Calculated properties

Cu [Fm-3m], C trapped at a vacancy
functional: PBEsol on rescaled r²SCAN geometries
remark: not checked against measurements
log10 of the vacancies per host atom needed to trap half of the C (100 °C): -3.6
log10 of the vacancies per host atom needed to trap half of the C (400 °C): -2.5
log10 of the vacancies per host atom needed to trap half of the C (800 °C): -2.0

Cl-terminated Si0.5Ge0.5(100)-(2×1) (one Cl per dimer atom), reaction Cl* + Si2H6 → H* + SiH2(SiH3)Cl, supercell area of 1.22 nm²
functional: HSE06-D3(BJ)//r²SCAN+rVV10
remark: not checked against measurements; one random arrangement of the alloy
reaction energy (from the separated reactants to the adsorbed products): -0.27 eV
reaction energy (from the separated reactants to the separated products): 0.03 eV
desorption energy of the gaseous product: 0.30 eV

fluorinated silicate glass (SiOF) containing 7 at.% F (Si36F8O68 cell), reaction Si-O + H2O → Si-OH + H-O of one molecule with one Si-O bond, attack on the Si of one SiO4 unit, at a 1.63 Å bond selected for a low-lying TS and product, leaving O shared by 2 Si at an angle of 123°
functional: r²SCAN on r²SCAN+rVV10 geometries
remark: not checked against measurements; the glass is a bond-switching model
energy of the molecule beside the bond before it reacts (relative to the free gas and the empty glass): -0.22 eV

amorphous In-Zn-O with In:Zn = 1:3, O atom (bonded to 1 In and 3 Zn; 2.58 Å from the defect) at interstitial H (charge -1; as H on metal; nearest metals Zn at 1.8 Å, Zn at 1.9 Å, In at 2.1 Å, Zn at 2.9 Å and Zn at 3.0 Å)
functional: LAK on r²SCAN geometries
remark: such values missed their lab check; a learned potential made the glass; usually not the lowest form at this charge
quadrupole coupling C_Q of ¹⁷O: 2.99 MHz

H adatom on Ru(0001) precovered with 3.8 CO per nm², A = 1.59 nm²
functional: optB88-vdW//rev-vdW-DF2
remark: the same calculation in rev-vdW-DF2 missed its lab check on clean surfaces
formation energy (against H2(g)): -0.50 eV

4H-SiC [P63mc], As on Si's site next to a vacancy of C, 4H polytype, charge 0, spin 1/2, on the hexagonal site of Si and the quasi-cubic site of C, about Cs symmetry, nucleus: C with 4 Si at 1.87 to 1.90 Å, 1.88 Å from the atom with the most spin, mean of 2 alike
functional: r²SCAN on HSE06 geometries
net spin on the atom (in its Voronoi cell): 0.039 electrons

borophosphosilicate glass with three B and two P to 14 Si (modelled as Si28B6P4O75), reaction P-O + H2O → P-OH + H-O of one molecule with one P-O bond, at one 1.57 Å bond picked for a low transition state, with the attacked P bonded to 4 O, and the leaving O to 1 P and 1 Si at an angle of 128° to the bond
functional: r²SCAN on r²SCAN+rVV10 geometries
remark: the same calculation in r2SCAN+rVV10 missed its lab check on reaction energies; the glass is a bond-switching model
reaction energy (from the free gas and the empty glass, negative if favourable): -0.11 eV

intermediate formed during Ga–As scission of the GaAs model cluster Ga(OH)2(H2O)-AsH2 by aqueous HCl, 3 further explicit waters, etchant at 1 mol/L, its parts already together, direct path with no adduct; at this point: with the bond whole and no new group other than water on the metal
functional: B3LYP-D4/C-PCM
Ga-As distance (bond to the leaving group): 2.468 Å